DFT results

When tetragonal Al4 As4 Ga1 Sb1 (space group I-4m2) is calculated with PET-MAD-S 1.6 (machine-learned potential), the lowest ω_opt(Γ) (< 0 if imaginary) is 60.53 cm^-1.